Calculated properties

Task: estimate the HSE06+D3(BJ) result for a Bi_Zr center (next to 2 S and 4 Se) in ordered Hf0.25Zr0.75S0.75Se1.25 (#8) (site fraction 1/6) (remark: doubtful: the moment doesn't fit the electron count, so bands are partly filled on this k-mesh).
Answer: theoretical max. energy gap near EF 0.905 eV, theoretical E_LUMO − E_HOMO 0.000 eV, total spin magnetic moment of the cell 0.500 μ_B and largest single-site spin moment (m_max) 0.063 μ_B

Q: What does hybrid DFT (HSE06) give for an Al_Ga center in Ti2Ni4CdGa (#123) (site fraction 1/4)?
A: The density of electronic states g(E) within roughly 0.4 eV on either side of the Fermi level is 0.558 states/eV per atom.